Calculated properties

Formula & Symmetry & Method & Lowest optical phonon frequency at Γ (imaginary shown as negative) [cm⁻¹] \\
\hline
Hf$_3$Sb & #221 & BEEF-vdW & 125.1 \\
K$_2$CaCdSb$_2$ & #115 & GGA-PBEsol & 70.66 \\